SevenNet-l3i5 (machine-learned potential) predicts that CuIn5Se8 [F-43m, No. 216] has a bulk modulus K of 53 GPa.